{"compound": "C7H4CuNS2", "space_group": "I-4", "method": "r2SCAN+rVV10", "n(C 2p) per atom summed over filled states": 2.7, "occupied C 2p band center relative to the valence band maximum [eV]": -5.83, "n(S 3p) per atom summed over filled states": 4.1, "occupied S 3p band center relative to the valence band maximum [eV]": -4.13}
{"compound": "Hg2Tl7", "space_group": "P-3m1", "method": "DFT (r2SCAN)", "mercury 5d density of states at the Fermi energy per eV per mercury atom": 0.014, "thallium 6s density of states at the Fermi energy per eV per thallium atom": 0.072, "thallium 6p density of states at the Fermi energy per eV per thallium atom": 0.38}
{"compound": "YMg2Pd", "space_group": "Cmcm", "method": "DFT (r2SCAN)", "average Bader volume per Y atom [Å^3]": 19.5, "average Bader volume per Mg atom [Å^3]": 11.5, "average Bader volume per Pd atom [Å^3]": 43.7}
{"compound": "Fe11Co5", "space_group": "P4/mmm", "method": "DFT (r2SCAN)", "density of states at the Fermi level [per eV per atom]": 0.39}
{"compound": "C15H12Cl2N2O2", "space_group": "P-1", "method": "r2SCAN+rVV10", "E_hull [meV/atom]": 336, "cohesion energy [eV per atom]": 5.01, "ρ [g/cm3]": 1.58}
{"compound": "Ti3MnRh2Ga3", "space_group": "P-62m", "method": "DFT (r2SCAN)", "ΔH_f [eV per atom]": -0.60}
{"compound": "SrBePF", "space_group": "P4/nmm", "method": "DFT (r2SCAN)", "nearest-neighbour bond length d(Be–P) [angstrom]": 2.27, "nearest-neighbour bond length d(Sr–F) [angstrom]": 2.44}
{"compound": "CaCo6Sb4", "space_group": "P-6m2", "method": "DFT (r2SCAN)", "density of states at the Fermi level with spin-orbit coupling [per eV per atom]": 0.37}
{"compound": "Rb4Cd3Cl10", "space_group": "I4/mmm", "method": "r2SCAN+rVV10", "DOS effective mass m_d* of the conduction band [mₑ]": 0.53, "effective density of states at the conduction band edge at 300 K [per cm³]": 9.8e+18, "energy separation to the next conduction band [eV]": 0.73, "effective hole mass [mₑ]": 1.5, "valence band DOS mass [mₑ]": 2.7, "effective DOS N_v (T = 300 K) [per cm³]": 1.1e+20}
{"compound": "Ta4Fe7Ge6", "space_group": "Im-3m", "method": "DFT (r2SCAN)", "density of states at the Fermi level [per eV per atom]": 0.41}
{"compound": "InGa4", "space_group": "I4/mmm", "method": "DFT (r2SCAN)", "intensity reflection coefficient at 450 nm [%]": 81, "intensity reflection coefficient at 550 nm [%]": 80, "intensity reflection coefficient at 633 nm [%]": 79, "intensity reflection coefficient at 650 nm [%]": 79}
{"compound": "ZrCu4Al8", "space_group": "I4/mmm", "method": "DFT (r2SCAN)", "Cu quadrupolar coupling magnitude [MHz]": 10.4, "frequency of the uppermost Cu NQR line [MHz]": 5.36}
{"compound": "NaCuIn2Te4", "space_group": "I-4", "method": "r2SCAN+rVV10", "E_hull [meV/atom]": 49, "cohesion energy [eV per atom]": 3.05, "ρ [g/cm3]": 5.14, "ΔE_f with SOC [eV per atom]": -0.477}
{"compound": "Pd5Sn", "space_group": "C2/m", "method": "DFT (r2SCAN)", "Re ε_r at 633 nm wavelength": -8.9, "ε_2 at 633 nm": 19}
{"compound": "MgH4S2I2", "space_group": "Cmm2", "method": "r2SCAN+rVV10", "E_hull [meV/atom]": 0.0, "cohesion energy [eV per atom]": 2.79, "ρ [g/cm3]": 3.07, "ΔE_f with SOC [eV per atom]": -0.542}
{"compound": "Fr2PdPo2", "space_group": "Immm", "method": "r2SCAN+rVV10", "effective mass of holes in the b direction [mₑ]": 0.25, "m_h* along a [mₑ]": 1.5, "hole mass parallel to the c-axis [mₑ]": 2.0}